Calculated properties

## InGa4P3As2 [I-4m2], O substituting for As, 1 in 6
r2SCAN+rVV10 results
substitution energy E_sub: -1.2 eV

## (11-20) SrHOBr surface [P63mc], 4.1 Å thin film
r²SCAN results
CBM depth below vacuum: 1.6 eV

## Zr8NO3 [C2/m]
PBEsol results
electronic density of states near the Fermi level (within about 0.4 eV): 0.547 states/eV per atom

## TaNbNiSi2 [Cm]
PBEsol results
calculated electronic band gap: 0.0 eV